First-principles data

Task: estimate the HSEsol result for Er substituting for Hf (site 1 of 2) in Hf2GeSiO8 [Cmm2] (1 in 8).
Answer: theoretical HOMO-LUMO gap 0.000 eV, net spin magnetisation per cell 4 Bohr magnetons and highest spin moment of any atom 3.095 Bohr magnetons

Task: estimate the HSE06 result for Fe incorporated on the Ni sublattice (Fe_Ni) in Mg3NiO4 [Pm-3m] (site fraction 1/8).
Answer: theoretical HOMO-LUMO gap 2.816 eV, net spin magnetisation per cell 2 Bohr magnetons and highest spin moment of any atom 3.579 Bohr magnetons